DD-r2SCAN gives Mo on Sn's site in rutile SnO2 (space group P42/mnm) (in its lowest form at each charge) (remark: the supercell may bias an open shell's anisotropy; not checked against measurements) a slope of the defect formation energy versus biaxial strain in the (001) plane (tensile positive) for charge state 0 of 36 meV/% and a ∂E_form/∂ε for [100] uniaxial loading with free lateral relaxation, tensile strain positive, charge 0 of 7 meV/%.
HSEsol predicts that a fluorine-on-oxygen substitution paired with an aluminum-on-silicon substitution in O₄SiZr (space group I4₁/amd, no. 141) (most favourable atomic arrangement for each defect charge) (remark: the supercell may bias an open shell's anisotropy; not checked against measurements) has a dΔE_f/dε for (001) in-plane biaxial strain (positive in tension), q = -1, εF = 0 at the VBM of -128 meV/%, a rate of change of the formation energy with uniaxial-stress tensile strain along [100], q = -1, Fermi energy at the valence band edge, lowest value over orientations of -79 meV/% and a strain coefficient of the formation energy (tension positive) for uniaxial loading along [100] with free lateral relaxation, most positive over orientations, charge -1, Fermi level at EV of -43 meV/%.
HSE06 predicts that C on Al's site next to Ca on Al's site in α-Al2O3 (space group R-3c) (in its lowest form at each charge) (remark: the supercell may bias an open shell's anisotropy; not checked against measurements) has a dΔE_f/dε for (001) in-plane biaxial strain (positive in tension), q = -1, εF = 0 at the VBM of -558 meV/%, a rate of change of the formation energy with uniaxial-stress tensile strain along [100], q = -1, Fermi energy at the valence band edge, lowest value over orientations of -281 meV/% and a strain coefficient of the formation energy (tension positive) for uniaxial loading along [100] with free lateral relaxation, most positive over orientations, charge -1, Fermi level at EV of -153 meV/%.
DD-r2SCAN predicts that a sodium interstitial paired with a gallium-on-silicon substitution in low quartz (O₂Si) (most favourable atomic arrangement for each defect charge) (remark: the supercell may bias an open shell's anisotropy; not checked against measurements) has a dΔE_f/dε for (001) in-plane biaxial strain (positive in tension), q = +1, εF = 0 at the VBM of -93 meV/%, a rate of change of the formation energy with uniaxial-stress tensile strain along [100], q = +1, Fermi energy at the valence band edge, lowest value over orientations of -72 meV/% and a strain coefficient of the formation energy (tension positive) for uniaxial loading along [100] with free lateral relaxation, most positive over orientations, charge +1, Fermi level at EV of 10 meV/%.
HSE06 predicts that a molybdenum-on-indium substitution paired with an aluminum-on-indium substitution in bixbyite In₂O₃ (space group Ia3̄, no. 206) (most favourable atomic arrangement for each defect charge) (remark: the supercell may bias an open shell's anisotropy; not checked against measurements) has a lowest (most negative or least positive) strain derivative of the formation energy among defect orientations, (001) biaxial tension, charge state +2, Fermi level at the valence band maximum of 89 meV/%, a maximum dE_f/dε over defect orientations for biaxial tensile strain in the (001) plane, q = +2, EF at the VBM of 159 meV/%, a rate of change of the formation energy with uniaxial-stress tensile strain along [110], q = +2, Fermi energy at the valence band edge, lowest value over orientations of 17 meV/% and a strain coefficient of the formation energy (tension positive) for uniaxial loading along [110] with free lateral relaxation, most positive over orientations, charge +2, Fermi level at EV of 86 meV/%.
HSE06 predicts that Y on Hf's site next to interstitial H in monoclinic HfO2 (space group P21/c) (in its lowest form at each charge) (remark: the supercell may bias an open shell's anisotropy; not checked against measurements) has a dΔE_f/dε for (001) in-plane biaxial strain (positive in tension), q = +1, εF = 0 at the VBM of -172 meV/% and a strain sensitivity of the charged-state formation energy at the VBM, q = +1, uniaxial tensile stress along [100], signed per unit tensile strain of -41 meV/%.